Simulation summary

At the rev-vdW-DF2 level, NH3/Ru(0001) precovered with hfac at a density of 1.3 nm⁻² (1.59 nm² cell, hfac: hexafluoroacetylacetonate) shows a nearest surface Ru distance from adsorbate N of 2.17 angstrom and a maximum N-H bond length within the adsorbate of 1.03 angstrom.